DFT results

Crystal, Space group, Case, Method, Remark, Result
InGaZnO4 in the amorphous phase, -, "Ga atom (bonded to 4 O; 3.79 Å from the defect) at an O vacancy holding two H (charge 0; as two H on metals; the missing O was bonded to 1 In, 1 Ga and 1 Zn; nearest metals Ga at 1.9 Å, Zn at 2.3 Å, In at 2.5 Å, Ga at 2.8 Å and Ga at 3.1 Å)", LAK on r2SCAN geometries, such values missed their lab check; a learned potential made the glass; includes a lasting rearrangement of the glass, quadrupole coupling C_Q of ⁷¹Ga 31.3 MHz
elementary step CH2NC(CH3)NC* → CH3CNCH2* + CN* on Ni-terminated δ-phase Ni2Si(100) (b < a < c setting), -, -, harmonic transition-state theory on optB88-vdW//rev-vdW-DF2, the same calculation in rev-vdW-DF2 missed its lab check on barriers, "log10 of the forward rate constant in s⁻¹ (200 °C) 6.6; log10 of the forward rate constant in s⁻¹ (300 °C) 7.8; log10 of the forward rate constant in s⁻¹ (400 °C) 8.6; log10 of the backward rate constant in s⁻¹ (300 °C, per site at unit coverages) 3.0"
amorphous In-Ga-Zn-O (In:Ga:Zn = 1:3:6), -, "O atom (bonded to 1 Ga and 2 Zn; 3.84 Å from the defect) at an O vacancy (charge +2; the missing O was bonded to 1 Ga and 2 Zn; nearest metals Zn at 1.9 Å, Ga at 2.4 Å, Zn at 2.5 Å, Ga at 2.8 Å and Zn at 3.6 Å)", DFT-r2SCAN, such values missed their lab check; a learned potential made the glass, quadrupole coupling C_Q of ¹⁷O 4.54 MHz; field-gradient asymmetry η 0.73
baddeleyite (ZrO2), -, Si interstitial (Si_{i}), DFT-r2SCAN, -, "distance from the Si atom to its nearest neighbour, O (charge +4) 1.71 Å; distance from the Si atom to its nearest neighbour, O (charge +2) 1.67 Å; distance from the Si atom to its nearest neighbour, O (charge 0) 1.79 Å"
NO adsorbed on a free monolayer of h-BN, -, "coverage 0.74 per nm², intact", r2SCAN+rVV10, -, deformation energy of the surface 0.00 eV; deformation energy of the adsorbate 0.00 eV; interaction energy of the deformed adsorbate and surface -0.15 eV; nonlocal dispersion term of the adsorption energy -0.08 eV; zero-point energy change on adsorption 0.02 eV; highest harmonic wavenumber of the adsorbate 1924 cm-1
a-Al2O3/a-SiO2 stack, -, O atom (bonded to 2 Al at 1.73 to 1.74 Å with an angle of 104°; 5.4 Å into the amorphous Al2O3 from the interface) in a stack, PBEsol ΔSCF on HSE06 geometries, atoms' shifts narrowly missed their lab check; one small model of the interface, core-level O 1s binding-energy shift (relative to the mean line inside the amorphous Al2O3) -1.01 eV; initial-state part of the O 1s shift (relative to the mean line inside the amorphous Al2O3) -0.75 eV; final-state (screening) part of the O 1s shift (relative to the mean line inside the amorphous Al2O3) -0.26 eV
VN, P-6m2, "Co diffusing by the vacancy mechanism, V-site substitutional–vacancy pair, vacancy also on the V site", PBEsol on r2SCAN geometries, not checked against measurements; activation energies built on it missed their lab check, migration barrier (within the (001) plane) 2.30 eV; upper bound on the migration barrier (in all three dimensions) 2.98 eV; top of the highest hop in which the guest moves (above the lowest guest-vacancy pair) 2.07 eV
gas-phase dissociation Ge(NHMe)(NEtMe) → Ge(NEtMe) + NHMe, -, -, PBE0-D3(BJ)//ωB97X-D3(BJ), not checked against measurements, bond dissociation energy at 0 K 3.17 eV
clean W(110) surface, -, "reaction Hf(NMe2)4 → C8H23HfN4* + H* (by C-H scission; Hf(NMe2)4 = tetrakis(dimethylamido)hafnium) at a full inhibitor layer of methanesulfonic acid (bound by MeSO3H → CH3SO3* + ½ H2; 6.1 per nm²), less one molecule per cell,, 1.48 nm² slab cell, gas phase at 10 Pa", transition-state theory on rev-vdW-DF2//r2SCAN+rVV10, "not checked against measurements; a lower path may exist; a product has no bond to the surface, and might desorb; an unconfirmed saddle; assumes that the H is carried off; its electronic state is in doubt; the inhibitors move aside, over an unknown barrier; with estimated vibrations", "log10 of the net rate per site in s⁻¹, ignoring competing reactions (150 °C) -19.1; log10 of the net rate per site in s⁻¹, ignoring competing reactions (250 °C) -16.8; log10 of the net rate per site in s⁻¹, ignoring competing reactions (350 °C) -15.2"
Pd2Si, P-62m, "H interstitial (H_{i}), H at its preferred site, with 4 Pd in its coordination shell", DFT-r2SCAN, "rough, from a coarse k-mesh", relaxation volume 4.5 Å³
one N atom replacing one O atom in amorphous In-Ga-Zn oxide (In:Ga:Zn atomic ratio 2:3:1), -, at an O site with original bond lengths of 1.84 and 1.87 Å (Ga–O) and 2.07 Å (In–O), HISS, "a learned potential made the glass; not checked against measurements, and a related check on crystals missed; one site in one model", transition level below conduction band (+1/-1) 1.88 eV; transition level above valence band (+1/-1) 1.77 eV
"amorphous TiO2 with an OH density of 4.1 per nm², holding the product of O-H* + MoOF4 → O-MoOF3* + HF", -, "reaction MoOF3* + H2 → MoHOF2* + HF, supercell area of 1.46 nm²", r2SCAN+rVV10, not checked against measurements; one patch of a glass that a learned potential made, transition-state energy (relative to the separated reactants) 1.11 eV; reaction energy (from the separated reactants to the adsorbed products) 0.72 eV; reaction energy (from the separated reactants to the separated products) 1.45 eV; desorption energy of the gaseous product 0.72 eV